First-principles data

2H-YCuO2, gold atom occupying a copper lattice site, 1-in-8 replacement / r2SCAN+rVV10 (remark: doubtful: it includes the strain energy of another functional's geometry) / substitutional energy 0.69 eV